DFT results

r2SCAN+rVV10 gives Cs2KBi2Br9 [P-3m1] an average Bader volume of Cs of 40.4 Å3, an average Bader volume of K of 27.6 Å3, an average Bader volume of Bi of 21.4 Å3 and an average Bader volume of Br of 41.1 Å3.
r²SCAN predicts that Sr4MgRe2O12 [R-3m] has an average Bader volume of Sr of 15.8 Å3, an average Bader volume of Mg of 4.3 Å3, an average Bader volume of Re of 8.4 Å3 and an average Bader volume of O of 12.7 Å3.